We ran r²SCAN+rVV10 on polar orthorhombic HfO2 whose cation sites are 6.25% Al and 3.12% Si, with 1.56% of the O sites vacant to compensate (zero stress, single Hf29Al2SiO63 SQS, single domain, axis 1 ∥ long axis, axis 3 ∥ P (fluorite reference)) (remark: not checked against measurements; uncertain, as one strain is very soft) and found that its piezoelectric modulus d33 is -4.1 pm/V, its piezoelectric modulus d31 is -6.8 pm/V, its piezoelectric modulus d32 is -1.1 pm/V, its piezoelectric modulus d15 is -25.4 pm/V and its piezoelectric modulus d24 is 9.8 pm/V.
We ran r²SCAN+rVV10 on wurtzite ZnO with Ca on 25% of the cation sites (stress-free, one quasi-random Zn36Ca12O48 cell, single domain) (remark: this method missed its lab check) and found that its piezoelectric modulus d33 is 35.6 pm/V, its piezoelectric modulus d31 is -14.8 pm/V, its piezoelectric modulus d15 is -13.0 pm/V and its d33,f with in-plane substrate clamping, along c is 13.42 pm/V.